Calculated properties

Fm-3m TaN(100) on Pm-3n W(100) was studied in r²SCAN+rVV10, where its work of separation (WoS) equals 4.09 J/m2, its shortest distance across the interface equals 2.14 Å and its V_CPD equals -2.29 eV.
Within r²SCAN+rVV10, a C2/m TaSb2(20-1)/P6_3mc AlN(11-20) stack (remark: this method failed a lab check: work of separation) is found to have a work of separation (WoS) of 1.01 J/m2.
Within r²SCAN+rVV10, a Fm-3m CaO(100)/I4_1/a CaWO4(001) stack is found to have a work of separation (WoS) of 0.516 J/m2, a shortest distance across the interface of 2.33 Å and an interfacial dipole shift of -1.39 eV.
Within r²SCAN+rVV10, a C2/m NbSb2(001)/Pmc2_1 AlGaN2(100) [wurtzite (11-20)] stack (remark: this method failed a lab check: work of separation) is found to have a work of separation (WoS) of 2.10 J/m2.
Within r²SCAN+rVV10, a Fm-3m Au(100)/I4/mcm TiSb2(110) stack is found to have a work of separation (WoS) of 2.24 J/m2, a shortest distance across the interface of 2.59 Å and a V_CPD of 0.376 eV.
Within r²SCAN+rVV10, a Pm-3m KMgF3(100)/P4/nmm LaCuOSe(102) stack is found to have a work of separation (WoS) of 0.910 J/m2, a shortest distance across the interface of 2.01 Å and an interfacial dipole shift of -0.161 eV.
P-6m2 ZrTe(11-20) on C2/m TaTe2(20-1) was studied in r²SCAN+rVV10, where its work of separation (WoS) equals 1.17 J/m2, its shortest distance across the interface equals 3.02 Å and its V_CPD equals -1.23 eV.
a P4/nmm PbClF(001)/P-3m1 Ba5Nb4O15(0001) stack was studied in r²SCAN+rVV10, where its work of separation (WoS) equals 0.289 J/m2, its shortest distance across the interface equals 3.23 Å and its interfacial dipole shift equals 0.355 eV.
Within r²SCAN+rVV10, a P6_3/mmc Ru(10-11)/I4_1/amd HfSiO4(110) stack (remark: this method failed a lab check: work of separation) is found to have a work of separation (WoS) of 1.43 J/m2.
an I4/mmm In(110)/P2_1/c HfO2(10-1) stack, coincidence cell 3 was studied in r²SCAN+rVV10 (remark: this method failed a lab check: work of separation), where its work of separation (WoS) equals 0.738 J/m2.
Within r²SCAN+rVV10, a Fm-3m Pt(111)/Im-3m Ta(110) stack is found to have a work of separation (WoS) of 5.97 J/m2, a shortest distance across the interface of 2.53 Å and a V_CPD of 0.733 eV.
Within r²SCAN+rVV10, a P-3m1 MgCl2(0001)/R-3 SbI3(0001) stack, coincidence cell 2 is found to have a work of separation (WoS) of 0.162 J/m2, a shortest distance across the interface of 3.68 Å and an interfacial dipole shift of -0.0123 eV.
a R-3m PtCoO2(01-12)/I-42d AgInS2(101) stack was studied in r²SCAN+rVV10 (remark: this method failed a lab check: work of separation), where its work of separation (WoS) equals 1.19 J/m2.
Within r²SCAN+rVV10, P63/mmc Lu(0001) on 4H SiC(0001)A (remark: this method failed a lab check: work of separation) is found to have a work of separation (WoS) of 4.96 J/m2.
a Fm-3m ScS(100)/Fm-3m Cu(100) stack, coincidence cell 3 was studied in r²SCAN+rVV10, where its work of separation (WoS) equals 1.65 J/m2, its shortest distance across the interface equals 2.44 Å and its V_CPD equals -1.83 eV.
a Fm-3m LaS(100)/R-3m HgIn(11-20) stack was studied in r²SCAN+rVV10, where its work of separation (WoS) equals 1.32 J/m2, its shortest distance across the interface equals 3.31 Å and its V_CPD equals -2.08 eV.
Within r²SCAN+rVV10, Fm-3m Mg2Si(111) on I-42d CaGeN2(001) is found to have a work of separation (WoS) of 1.56 J/m2, a shortest distance across the interface of 1.85 Å and an interfacial dipole shift of 0.138 eV.
a P6_3mc GaN(10-10)/C2/c NdNbO4(110) stack, coincidence cell 2 was studied in r²SCAN+rVV10, where its work of separation (WoS) equals 1.42 J/m2, its shortest distance across the interface equals 1.89 Å and its interfacial dipole shift equals 1.89 eV.
Within r²SCAN+rVV10, a Fm-3m ScS(100)/P2_1/m Ta2Se3(10-1) stack is found to have a work of separation (WoS) of 0.684 J/m2, a shortest distance across the interface of 2.61 Å and a V_CPD of -1.75 eV.
Within r²SCAN+rVV10, a Fm-3m LaS(100)/I4/mcm CuAl2(110) stack is found to have a work of separation (WoS) of 1.68 J/m2, a shortest distance across the interface of 2.49 Å and a V_CPD of -2.41 eV.
Within r²SCAN+rVV10, a R-3m PdCoO2(0001)/P4_2/mnm Bi2MgO6(101) stack (remark: this method failed a lab check: work of separation) is found to have a work of separation (WoS) of 3.60 J/m2.
Within r²SCAN+rVV10, a C2/c BiVO4(010)/Fd-3m Y2Ti2O7(100) stack is found to have a work of separation (WoS) of 1.29 J/m2, a shortest distance across the interface of 2.11 Å and an interfacial dipole shift of 0.428 eV.
Within r²SCAN+rVV10, a Pbcm TlF(001)/P6_3/m Ba4Ta2O9(0001) stack is found to have a work of separation (WoS) of 0.748 J/m2, a shortest distance across the interface of 2.45 Å and an interfacial dipole shift of 2.39 eV.
a Fm-3m KH(100)/Pmc2_1 AlInN2(100) [wurtzite (11-20)] stack was studied in r²SCAN+rVV10, where its work of separation (WoS) equals 1.33 J/m2, its shortest distance across the interface equals 2.08 Å and its interfacial dipole shift equals -4.00 eV.
a R-3m SrNiF6(11-20)/C2/m Ga2O3(100) stack was studied in r²SCAN+rVV10, where its work of separation (WoS) equals 0.380 J/m2, its shortest distance across the interface equals 2.30 Å and its interfacial dipole shift equals 0.383 eV.
Within r²SCAN+rVV10, a Fm-3m BaO(100)/Pnma Sr2Ge(001) stack is found to have a work of separation (WoS) of 0.621 J/m2, a shortest distance across the interface of 2.50 Å and an interfacial dipole shift of -1.48 eV.
Within r²SCAN+rVV10, Fm-3m CaF2(110) on P-4m2 Si3Ge(112) [diamond structure (110)] is found to have a work of separation (WoS) of 0.881 J/m2, a shortest distance across the interface of 1.78 Å and an interfacial dipole shift of -3.29 eV.
a P6_3mc CdBr2(0001) [4H polytype]/R-3m Bi2GeTe4(0001) stack was studied in r²SCAN+rVV10, where its work of separation (WoS) equals 0.200 J/m2, its shortest distance across the interface equals 3.67 Å and its interfacial dipole shift equals -0.0352 eV.
Pm-3m BaZrO3(100) on Fd-3m Co3O4(100) was studied in r²SCAN+rVV10, where its work of separation (WoS) equals 2.26 J/m2, its shortest distance across the interface equals 1.80 Å and its interfacial dipole shift equals -0.228 eV.
a P6_3mc GaN(10-10)/4H SiC(10-10) stack was studied in r²SCAN+rVV10, where its work of separation (WoS) equals 3.11 J/m2, its shortest distance across the interface equals 1.66 Å and its interfacial dipole shift equals -0.474 eV.
Within r²SCAN+rVV10, a P-3m1 MgBr2(0001)/Pnma ThS2(011) stack, coincidence cell 2 is found to have a work of separation (WoS) of 0.199 J/m2, a shortest distance across the interface of 3.28 Å and an interfacial dipole shift of -0.187 eV.
V2C(111) with a W(110) overlayer was studied in r²SCAN+rVV10, where its interfacial cleavage energy equals 4.75 J/m2, its work of adhesion (limited to the metal's work of cohesion) equals 4.75 J/m2, its equilibrium wetting angle θ_eq equals 77.6 ° and its film–substrate separation equals 1.68 Å.